First-principles data

Within rev-vdW-DF2, the reaction CH3C(CH3)O* + O* → CH3C(CH2)O* + OH* on the Ru(0001) surface (remark: the barrier may be too low, as DFT didn't follow the whole path) is found to have a stretched C-H bond length in the TS geometry (bond breaking) of 1.47 Å, a length of the forming H-O bond in the transition state of 1.18 Å, a modulus of the imaginary harmonic frequency of the transition structure on a rigid slab of 1003 cm-1, a net Bader charge of the adsorbate at the transition state of -0.98 e and a ΔZPE‡ (forward) of -0.10 eV.